Computed values

At the r²SCAN level, Ba2NF (space group R-3m, rhombohedral) shows a depth of the in-gap state of the self-trapped hole of 0.91 eV and an EST (hole) of 0.369 eV.
At the LDA level, NdPt3 (space group Pm-3m, cubic) shows a crystallographic density Dx of 17.49 g/cm^3, a formation energy with respect to competing phases of 63 meV atom⁻¹ and a total density of states (TDOS) at EF of 0.70 per eV per atom.
According to r²SCAN+rVV10, Sc2OsZn(110) surface (space group Fm-3m, cubic) has a work function Φ of 3.91 eV.
At the r²SCAN, against HSE06's band edges level, a vanadium substitutional on Ge in chalcopyrite magnesium germanium phosphide shows a donor ionization energy of 1.71 eV, an acceptor CTL w.r.t. VBM of 1.17 eV, a deepest defect level measured from the nearest band edge of 0.94 eV, a defect emission peak energy of 1.01 eV and a defect capture barrier Eb (classical) of 1.67 eV.
According to r²SCAN+rVV10, InGaSe3 (space group P61, hexagonal) has a shear modulus of 18 GPa and a Young's modulus (Y) of 46 GPa.
According to r²SCAN, H at an interstitial site (H_i) in ScHf6N8 (space group Fm-3m, cubic) (remark: sensitive to the k-mesh) has a binding energy for single-H insertion of -0.15 eV.
According to r²SCAN, Zr6NiBi2 (space group P-62m, hexagonal) has a lowest energy change on exchanging the positions of two dissimilar atoms of 2.10 eV.
According to r²SCAN, CaPtIn(010) surface (space group Pnma, orthorhombic) (remark: on (010), O next to Ca, H to Ca and Pt) has a dissociation barrier of adsorbed H2O (r2SCAN) of 0.11 eV and an ETS(H2O dissociation, r²SCAN) of -0.859 eV.